Calculated properties

Ir_Pd in a-Pd80Si20, site-averaged by RPBE on r2SCAN geometries (remark: not checked against measurements; a learned potential made the glass; some hops don't start from their lowest state; some hops differ from the host atom's; sites were chosen for an easy hop of the host's atom) → binding energy to a neighbouring Pd vacancy (positive if they attract) -0.13 eV
Ru on Pd's site in amorphous Pd80Si20, mean over sites by r²SCAN (remark: not checked against measurements; a learned potential made the glass; some hops don't start from their lowest state; some hops differ from the host atom's; only 2 sites gave a value; sites were chosen for an easy hop of the host's atom) → binding energy to a neighbouring Pd vacancy (positive if they attract) -0.14 eV